First-principles data

HSE06@PBE run on trigonal GeSi5C6 [P3m1, #156] finished: theoretical smallest valence-to-conduction band gap at the same k-point = 4.153 eV
DFT (r2SCAN) run on rhombohedral NbTaTi2N4 [R3m, #160], +0.8% biaxial strain in the (0001) plane finished: electronic DOS in a window of about ±0.2 eV centered on the Fermi energy = 0.426 states/eV per atom, strain-induced change in total energy = 1.622 meV atom⁻¹, average in-plane stress (tensile positive) = 3.373 GPa
DFT (PBE) run on Mg2PdZn [P4/mmm], -1% uniaxial strain along [110] finished: lowest zone-center optical phonon frequency (negative if imaginary) = 99.71 cm⁻¹
SevenNet-l3i5+D3(BJ) (machine-learned potential) run on trigonal Cd3HgS2Se2 [P3m1, #156], +2% biaxial strain in the (0001) plane finished: strain-induced change in total energy = 5.167 meV atom⁻¹, average in-plane stress (tensile positive) = 1.509 GPa
DFT (PBE) run on tetragonal Pb2FeMoLa2 [P-4m2, #115] finished: D_calc = 8.783 g cm⁻³, average nearest-neighbour interatomic distance = 2.955 angstrom, a-axis length = 4.652 angstrom, c = 7.375 angstrom, ⟨d⟩ from the Pb site to its 4 NNs = 2.834 angstrom
DFT (LDA) run on orthorhombic NiIrGeSi [Pmc2_1, #26], +1.2% uniaxial strain along [001] finished: cell volume per atom = 13 Å^3/atom
DFT (PBE) run on rhombohedral K3CsCl4 [R-3m, #166], -1.6% uniaxial strain along [11-20] finished: direction-averaged hole mass m_h (harmonic mean) = 1.874 m₀, strain-induced change in total energy = 0.569 meV atom⁻¹, uniaxial normal stress (compression negative) = -0.280 GPa
DFT (r2SCAN) run on tetragonal PbSi2N4 [I-42d, #122] finished: formation energy = -0.4 eV per atom
revPBE run on rock-salt vanadium monohydride finished: electronic DOS in a window of about ±0.2 eV centered on the Fermi energy = 0.824 states/eV per atom, average electron speed at the Fermi level = 2.843 10⁵ m/s
PBE+U run on monoclinic Co3PbYO7 [Cm, #8] finished: net spin moment = 0.0 μB/atom
MACE-MPA-0+D3(BJ) (machine-learned potential) run on Mg4TiSnO8 [P2/m] finished: cell volume per atom = 11 Å^3/atom
SevenNet-l3i5 (machine-learned potential) run on trigonal Cd2SSe [P3m1, #156], at 1 GPa (remark: without LO-TO splitting) finished: highest phonon wavenumber at q = 0 (without LO–TO splitting) = 249 cm⁻¹